First-principles data

compound; symmetry; theory; mean ε2 over 800–2500 nm (interband only, no Drude term)
BaCePt₂As₂; P3̄m1, #164; r2SCAN; 19
LaIrGe₂; Immm, #71; r2SCAN; 25
YAg3; Pm-3n; r2SCAN; 23
LaZn₂P₂; P3̄m1, #164; r2SCAN; 6.8